Calculated properties

TlAgS (Pnma) was studied in a search for surface states (r2SCAN+rVV10), where its calculated reach of empty surface states into the gap equals 0.00 eV, its calculated reach of filled surface states into the gap equals 0.05 eV and its calculated part of the gap that surface states fill equals 0.05 eV.